MACE-MPA-0 (machine-learned potential) predicts that Ga2In3Rh in Immm (remark: without LO-TO splitting) has a highest zone-center phonon of 175 cm-1. PBEsol predicts that LaZr3Al8 in P3m1 (remark: doubtful) has a resistivity at 300 K of 49.8 μΩ cm.